First-principles data

| compound | symmetry | system | theory | remark | result |
|---|---|---|---|---|---|
| AlGeO3 | P-31m, no. 162 | - | LAK | - | hole mass (harmonic mean over directions) 0.718 m_e |
| Ir2Sb2TeS | P21 | - | MS2 | - | hole mass (harmonic mean over directions) 0.321 m_e |
| C3NH5Br | P-1 | sheet, 2 layers | HSE06+D3 | doubtful | hole mass (harmonic mean over directions) 6.134 m_e |
| CsLiCuAgBr4 | C2 | - | EV93 | - | hole mass (harmonic mean over directions) 1.575 m_e |
| BiSb3P4S4 | P1, no. 1 | - | vdW-DF-cx | - | hole mass (harmonic mean over directions) 0.427 m_e |
| PdLa2O2 | I4/mmm, no. 139 | - | DFT (PBEsol) | - | hole mass (harmonic mean over directions) 0.205 m_e; shear modulus (Hill average) 23.39 GPa; Young's modulus (Hill average) 62.73 GPa; elastic constant C11 133.0 GPa; elastic constant C12 43.58 GPa |
| Na4Al2Sc2Te3Se5 | Cm | - | hybrid DFT (HSE06) | - | hole mass (harmonic mean over directions) 0.427 m_e; energy of mixing from Na2AlScTe4 and Na2AlScSe4 in the P2/m structure 23.48 meV/atom |
| SnCdPb2Te4 | R3m, no. 160 | - | DFT (r2SCAN) | - | hole mass (harmonic mean over directions) 0.239 m_e |
| lithium aluminum disulfide (LiAlS2) | I-42d, no. 122 | - | DFT (r2SCAN) | - | hole mass (harmonic mean over directions) 0.761 m_e |
| Be2SnSiSb2As2 | P1 | - | MS1 | - | hole mass (harmonic mean over directions) 0.177 m_e; energy of mixing from Be2SnSiAs4 and Be2SnSiSb4 in the I-4 structure 17.91 meV/atom |
| Sc3LaO6 | R3, no. 146 | - | r²SCAN-L | doubtful: the cell isn't fully relaxed | hole mass (harmonic mean over directions) 2.307 m_e; energy of mixing from La2O3 and Sc2O3 in the R-3c structure -0.841 meV/atom |
| AlCrF6 | R-3, no. 148 | - | DFT (r2SCAN) | doubtful | hole mass (harmonic mean over directions) 5.415 m_e |
| NiCdF4 | Cmmm, no. 65 | - | r²SCAN+rVV10 | doubtful | hole mass (harmonic mean over directions) 9.322 m_e |
| KClF2 | R-3m, no. 166 | - | DFT-LDA | doubtful | hole mass (harmonic mean over directions) 3.359 m_e |
| NbRbFr2Te4 | I-42m, no. 121 | - | BEEF-vdW | - | hole mass (harmonic mean over directions) 1.141 m_e |
| ZnNaRbS2 | C2/c, no. 15 | - | DFT-LDA | - | hole mass (harmonic mean over directions) 0.778 m_e |